Calculated properties

With DFT (LDA), we obtain for HgTe (P3221) (+1% biaxial strain in the (0001) plane, other dimensions held) (remark: doubtful: it relaxed to a cell whose proportions differ from the given one's by over 8%) a strain energy Es of 1.790 meV/atom and an average in-plane stress (tensile positive) of 1.043 GPa.

Calculations on InN with PBE+D3 yield an incompressibility of 129 GPa. Experimentally, it has a bulk modulus of 144 GPa (wurtzite, X-ray diffraction).

With PBE+D3(BJ), we obtain for Ga3AlO6 (Cm) a reciprocal of the direction-averaged inverse hole effective mass of 4.231 m_0.

With SevenNet-l3i5 (machine-learned potential), we obtain for BaSrRu2O6 (P4/mmm) a G_Hill of 62.04 GPa, an aggregate Young's modulus Y (VRH) of 164.9 GPa, a stiffness matrix element C11 of 245.8 GPa, a stiffness matrix element C12 of 122.9 GPa, a stiffness matrix element C13 of 120.7 GPa and a stiffness matrix element C33 of 231.1 GPa.

With DFT (LDA), we obtain for 1T-HfSe2 (P-3m1) (+1.5% biaxial strain in the (0001) plane) a strain energy Es of 4.038 meV/atom and an average in-plane stress (tensile positive) of 2.127 GPa.

With MACE-MPA-0 (machine-learned potential), we obtain for HfSnSi2O8 (I-4m2) (-1.5% biaxial strain in the (001) plane) a volume per atom of 10.8 Å^3/atom.

With PET-MAD-S 1.6 (machine-learned potential), we obtain for InGa2AlSb2As2 (Cm) (at 2 GPa) a volume per atom of 26.4 Å^3/atom.

With HSE06@PBE, we obtain for In3Ga2BN6 (P3m1) (at 5 GPa) a calculated electronic band gap of 1.25 eV.